DFT results

[HSE06] cassiterite (SnO₂), C(O) (remark: C_O(+6) may not be converged; C_O(+4) may not be converged; the host may rearrange around C_O(+4); the host may rearrange around C_O(+6)): charge-state transition level (6+/4+) referenced to the VBM = 1.13 eV, charge-state transition level (6+/4+) under the CBM = 1.71 eV
[r2SCAN] 4H-SiC in P6₃mc, Sc(Si)-F(C) complex: charge-state transition level (2+/+) referenced to the VBM = 1.02 eV, charge-state transition level (+/0) referenced to the VBM = 1.25 eV, charge-state transition level (0/−) referenced to the VBM = 2.37 eV